Ru(0001)-(2×2) with 0.25 ML of O in hcp sites, surface Ru atom (bonded to H and 9 Ru; 1.2 Å below the adsorbate-free surface's top heavy atom; one of 2 alike) beside intact adsorbed SiMe3(NHSiMe3), adsorbate coverage of 0.99 per nm²; r2SCAN on r2SCAN+rVV10 geometries; Bader charge on Ru in the ground state 0.04 e; final-state Bader charge of Ru, including the core-hole charge -0.24 e